[r²SCAN] potassium germanide (KGe) in Cmcm: magnetic moment per atom = 0.00 μB/atom